Computed values

Within hybrid DFT (HSE06), C17H14Cl2O3 (space group P-1) is found to have a calculated band gap of 2.72 eV.

Within hybrid DFT (HSE06), Ta4Ba3O12 (space group Im-3m) is found to have a calculated band gap of 0.00 eV.